r2SCAN predicts that Ba6PdAu2 in Pnnm has a number of electrons in occupied 5p states per Ba atom of 6.0, a band center ε_5p − EF of occupied Ba states of -14.54 eV, a number of electrons in occupied 4d states per Pd atom of 9.7, a band center ε_4d − EF of occupied Pd states of -3.00 eV, a number of electrons in occupied 5d states per Au atom of 9.8 and a band center ε_5d − EF of occupied Au states of -4.85 eV.

r²SCAN+U gives KMgNiAtO6 in P312 a number of electrons in occupied 2p states per O atom of 5.0 and a DOS-weighted average of E − E_VBM over occupied O 2p states of -2.34 eV.

r2SCAN gives YSc3Zr2N6 in C2/m a number of electrons in occupied 4d states per Y atom of 1.6, a band center ε_4d − EF of occupied Y states of -4.04 eV, a number of electrons in occupied 3d states per Sc atom of 1.5, a band center ε_3d − EF of occupied Sc states of -3.83 eV, a number of electrons in occupied 4d states per Zr atom of 2.3 and a band center ε_4d − EF of occupied Zr states of -4.33 eV.

r2SCAN predicts that Zr3Co3Ga in Cmcm has a number of electrons in occupied 4d states per Zr atom of 3.1, a band center ε_4d − EF of occupied Zr states of -2.26 eV, a number of electrons in occupied 3d states per Co atom of 7.9, a band center ε_3d − EF of occupied Co states of -1.91 eV, a number of electrons in occupied 4s states per Ga atom of 1.2 and a band center ε_4s − EF of occupied Ga states of -7.38 eV.

r2SCAN gives Ca6Au2S in P21/c a number of electrons in occupied 5d states per Au atom of 9.9, a band center ε_5d − EF of occupied Au states of -4.77 eV, a number of electrons in occupied 3p states per S atom of 5.5 and a band center ε_3p − EF of occupied S states of -4.44 eV.

r2SCAN predicts that Mg4ZnGa3 in P4/mmm has a number of electrons in occupied 3d states per Zn atom of 10, a band center ε_3d − EF of occupied Zn states of -7.70 eV, a number of electrons in occupied 4s states per Ga atom of 1.6, a band center ε_4s − EF of occupied Ga states of -6.10 eV, a number of electrons in occupied 4p states per Ga atom of 3.0 and a band center ε_4p − EF of occupied Ga states of -3.01 eV.

r2SCAN gives Nd3Co4Sn13 in Pm-3n a number of electrons in occupied 5p states per Sn atom of 2.6 and a band center ε_5p − EF of occupied Sn states of -3.27 eV.

r2SCAN gives Ti3FeB7 in Cmcm a number of electrons in occupied 3d states per Ti atom of 2.8, a band center ε_3d − EF of occupied Ti states of -2.92 eV, a number of electrons in occupied 3d states per Fe atom of 6.8, a band center ε_3d − EF of occupied Fe states of -2.62 eV, a number of electrons in occupied 2p states per B atom of 2.6 and a band center ε_2p − EF of occupied B states of -5.30 eV.

r2SCAN gives LaTeF in P63/mmc a number of electrons in occupied 5p states per Te atom of 4.6, a DOS-weighted average of E − E_VBM over occupied Te 5p states of -1.60 eV, a number of electrons in occupied 2p states per F atom of 5.5 and a DOS-weighted average of E − E_VBM over occupied F 2p states of -5.76 eV.

r2SCAN predicts that Sr3Zn9In2 in Immm has a number of electrons in occupied 3d states per Zn atom of 10, a band center ε_3d − EF of occupied Zn states of -7.47 eV, a number of electrons in occupied 5s states per In atom of 1.6, a band center ε_5s − EF of occupied In states of -5.67 eV, a number of electrons in occupied 5p states per In atom of 3.3 and a band center ε_5p − EF of occupied In states of -2.78 eV.

r2SCAN gives Ce4Fe3B6 in R-3m a number of electrons in occupied 5d states per Ce atom of 2.5, a band center ε_5d − EF of occupied Ce states of -2.51 eV, a number of electrons in occupied 4f states per Ce atom of 1.1, a band center ε_4f − EF of occupied Ce states of -0.78 eV, a number of electrons in occupied 3d states per Fe atom of 6.6 and a band center ε_3d − EF of occupied Fe states of -2.51 eV.

r²SCAN+rVV10 gives In3Sb in Pmmm a number of electrons in occupied 5s states per In atom of 1.4, a band center ε_5s − EF of occupied In states of -4.42 eV, a number of electrons in occupied 5p states per In atom of 1.6, a band center ε_5p − EF of occupied In states of -3.91 eV, a number of electrons in occupied 5s states per Sb atom of 1.7 and a band center ε_5s − EF of occupied Sb states of -8.76 eV.